MgPd2 [C2/m]
functional: r2SCAN
volume per atom: 15.4 Å^3/atom

LaIrSn<sub>2</sub> [Immm]
functional: r2SCAN
volume per atom: 24.5 Å^3/atom